Simulation summary

We ran r²SCAN on a (10-10) slab of Al3Ca3Sn2Zn (P-62m) (18.8 Å thick film) and found that its mean distance to the nearest neighbour is 2.884 Å, its distance between the film's outermost nuclei is 17.77 Å and its shortest distance between two atoms is 2.781 Å.